Simulation summary

According to DFT (PBEsol), SrRh₂Al₂ (#129) has a formation energy of -0.7 eV/atom.

According to DFT (r2SCAN), AgMnZrS4 (Imma) (remark: not the ground state) has a density of 4.335 g/cm³, a mean distance to the nearest neighbour of 2.487 Å, a lattice constant a of 7.448 Å, a lattice constant b of 7.545 Å, a lattice constant c of 10.42 Å and a mean distance from Ag to its 4 nearest neighbours of 2.482 Å.

At the r²SCAN+rVV10 level, FrPbCO₃F (#187) shows a mean electron effective mass of 0.53 m_e.

At the hybrid DFT (HSE06) level, Li₂SiS₃ (#44) shows a calculated band gap of 2.6 eV.

At the optB88-vdW level, the (010) surface of Ca3PdCu (P21/m) (6.3 Å film) shows a work function of 1.9 eV.

According to SevenNet-0 (machine-learned potential), Pd substituting for Ru in RuCo2NiAl4 (P4/mmm) (1 in 4) has a substitution energy of -0.1 eV.

According to DFT (PBEsol), a (101̄1) slab of Rh₃In₄ (#166) (11.5 Å film) has a calculated band gap of 0.0 eV.

At the DFT-LDA level, RbKNaReO₄ (#82) shows a formation energy of -1.9 eV/atom.

At the DFT (PBEsol) level, Co substituting for Cr in L12 CrPd3 (Pm-3m) (1 in 8) shows a density of states within about 0.4 eV of the Fermi level of 1.236 states/eV per atom, a spin polarisation near the Fermi level of 13.82 % and a largest spin moment on one atom of 3.083 μB.

At the DFT (r2SCAN) level, ScZrTe (#129) shows a formation energy of -0.8 eV/atom.

At the LDA+U level, a (100) slab of UCuPO (#129) (7.4 Å film) (remark: doubtful: it includes the strain energy of another functional's geometry) shows a surface energy of 1.7 J/m2.

According to DFT (r2SCAN), a (110) slab of Fr₂TlAlF₆ (#225) (9.6 Å film) has a calculated smallest direct gap of 4.829 eV.

According to DFT (PBEsol), the (11-20) surface of LuAgTe2 (P-3m1) (10.6 Å film) has a calculated band gap of 0.9 eV.

At the MACE-MPA-0 (machine-learned potential) level, a gallium dopant on a zinc site (next to 3 Pd) in Ba₄PdCuZn₂ (#187) (1 in 8) shows a substitution energy of -0.4 eV.

At the DFT (r2SCAN) level, Ge substituting for Mo in ZnMoO4 (P2/c) (1 in 4) shows a substitution energy of 5.7 eV.

According to DFT (r2SCAN), Co₂NiPtB₄ (#8) has a formation energy of -0.1 eV/atom.

According to DFT (r2SCAN), a (010) slab of AuAg₃ (#12) (4.3 Å film) (remark: doubtful) has a work function of 4.5 eV.

At the optPBE-vdW level, an iridium dopant on a zinc site (site 5 of 8) in ZnS (#156) (1 in 24) (remark: doubtful: differences from other cells or methods may come from unequal k-meshes, smearings or other settings) shows a largest spin moment on one atom of 1.656 μB.

At the DFT (PBEsol) level, Pb₂SnSeTe₂ (#156) shows a formation energy of -0.4 eV/atom.

According to PBEsol+DMFT, a neutral Cr-on-Ti antisite in Cu2Ti3CrS8 (R-3m) (28-atom cell) (remark: not the ground state) has a largest lasting moment of a d shell in the paramagnet of 3.089 μB and a largest instantaneous moment of a d shell of 3.324 μB.

According to hybrid DFT (HSE06), a (010) slab of Ti₆MoCo₅ (#65) (18.8 Å film) has a calculated band gap of 0.0 eV.

At the DFT (PBEsol) level, a film with its surfaces parallel to the (110) planes of Ta₃Pt₄ (about 7 Å thick, with Mo for the outermost Ta) shows a calculated band gap of 0.0 eV.

At the HSE06+SOC level, a selenium dopant on a bromine site in AcHBrI (#160) (1 in 7) (remark: doubtful: the moment doesn't fit the electron count, so bands are partly filled on this k-mesh) shows a calculated widest gap near the Fermi level of 3.346 eV, a net spin moment of the cell of 0.734 μB, a largest spin moment on one atom of 0.349 μB and a largest orbital moment on one atom, in size of 0.047 μB.

At the DFT (r2SCAN) level, a freestanding sheet of GaCl₃ shows a mean in-plane Young's modulus of the sheet of 35.20 N/m.